Calculated properties

r2SCAN gives the Mössbauer hyperfine parameters of 197Au in Cu6Au2Ga (C2/m) an Au Mössbauer ΔEQ of -1.65 mm/s, a Vzz(Au) of -15.0 ×10²¹ V/m² and a η of the EFG at Au of 0.48.
r2SCAN gives the 197Au Mössbauer spectrum of Y2Au3Al6 (P-62m) an Au Mössbauer ΔEQ of 0.76 mm/s, a Vzz(Au) of 6.57 ×10²¹ V/m² and a η of the EFG at Au of 0.76.
r2SCAN gives the Mössbauer hyperfine parameters of 197Au in Li3AuSe2 (Ibam) an Au Mössbauer ΔEQ of -4.86 mm/s, a Vzz(Au) of -45.1 ×10²¹ V/m² and a η of the EFG at Au of 0.31.
r2SCAN gives the Mössbauer hyperfine parameters of 197Au in LaMgAu2Al2 (P-3m1) an Au Mössbauer ΔEQ of 1.46 mm/s, a Vzz(Au) of 13.7 ×10²¹ V/m² and a η of the EFG at Au of 0.00.
r2SCAN+rVV10 gives the Mössbauer hyperfine parameters of 197Au in RbAuI6 (P-1) an Au Mössbauer ΔEQ of 1.46 mm/s, a Vzz(Au) of 13.1 ×10²¹ V/m² and a η of the EFG at Au of 0.56.
r2SCAN gives the Mössbauer hyperfine parameters of 197Au in Y5Ag4Au (P4/mmm) an Au Mössbauer ΔEQ of -0.44 mm/s, a Vzz(Au) of -4.17 ×10²¹ V/m² and a η of the EFG at Au of 0.00.
r2SCAN predicts that the Mössbauer hyperfine parameters of 193Ir in MnRh2IrO8 (Cmmm) has an Ir Mössbauer ΔEQ of -3.22 mm/s, a Vzz(Ir) of -19.4 ×10²¹ V/m² and a η of the EFG at Ir of 0.67.
r2SCAN gives the Mössbauer hyperfine parameters of 193Ir in La3Ir2Si4 (C2/m) an Ir Mössbauer ΔEQ of 4.98 mm/s, a Vzz(Ir) of 29.5 ×10²¹ V/m² and a η of the EFG at Ir of 0.77.